First-principles data

Formula & System & Functional & Nearest F–Zr separation [angstrom] \\
\hline
F_Zr defect 4.3 Å beneath the Si-terminated (021) surface of ZrSi2 & c < a < b setting, F moves off the lattice site on relaxation & rev-vdW-DF2 & 2.20 \\